Calculated properties

Crystal	Symmetry	Functional	Shear modulus (Hill average) [GPa]	Young's modulus (Hill average) [GPa]	Highest zone-centre vibration of the computed cell [cm⁻¹]	Energy of mixing from Cd4Se3S and Cd4TeSe3 in the P-43m structure [meV/atom]	Poisson's ratio (Hill average)	Longitudinal speed of sound in a polycrystal [km/s]
Cd8SSe6Te	F-43m	PET-OMat-S+D3(BJ) (machine-learned potential)	13.89	38.06	243.7	5.518	0.370	3.503